Formula & Symmetry & System & Functional & D(E) averaged from about 0.4 eV below to about 0.4 eV above E$_{F}$ [states/eV per atom] \\
\hline
Ba$_{2}$CaAu & P4/mmm, tetragonal & neutral Au vacancy, 32-atom cell & HISS & 0.899 \\
Ge$_{6}$SiC & R3m, rhombohedral & neutral Ge vacancy (site 1 of 6), 32-atom cell & PBEsol & 0.260 \\